* MgCd2ZnS3Te (Pm): PET-MAD-S 1.6 (machine-learned potential) incompressibility 55 GPa
* WRu3Si2 (P4/mmm): PET-OMat-S (machine-learned potential) incompressibility 265 GPa
* rhombohedral NbNi3 (R-3m): GGA-PBEsol incompressibility 233 GPa
* monoclinic Zn3Al3AsP2S3 (Cm): PET-OMat-S (machine-learned potential) incompressibility 71 GPa
* Hf2PdNiSi2 (R3m): MACE-MPA-0 (machine-learned potential) incompressibility 153 GPa
* orthorhombic CoCuAl12 (Cmmm): PET-OMat-S (machine-learned potential) incompressibility 88 GPa
* tetragonal Ti3MoNi2 (P4/mmm): EAM (force field) (remark: doubtful: it relaxed to a cell whose proportions differ from the given one's by over 8%) incompressibility 136 GPa
* monoclinic Sn3Se4S2 (Cm): MACE-MPA-0+D3(BJ) (machine-learned potential) incompressibility 30 GPa
* orthorhombic Pb3CdSeTe3 (Amm2): GGA-PBEsol incompressibility 42 GPa
* CoRuCu10 (Cm): PET-OMat-S (machine-learned potential) incompressibility 153 GPa
* tetragonal Hg3ZnSe4 (I-42m): PET-MAD-S 1.6 (machine-learned potential) incompressibility 50 GPa
* triclinic WMo4Al (P-1): SevenNet-l3i5 (machine-learned potential) incompressibility 233 GPa
* trigonal TiZrO (P3m1): HSE incompressibility 187 GPa
* tetragonal FeCo2Ni2 (I4mm): r²SCAN incompressibility 208 GPa
* monoclinic Zn5In2Te4Se4 (C2): PET-OMAD-S+D3(BJ) (machine-learned potential) incompressibility 47 GPa
* Li4Ba2Cd4Si3Ge (Cm): PET-OMat-S (machine-learned potential) incompressibility 39 GPa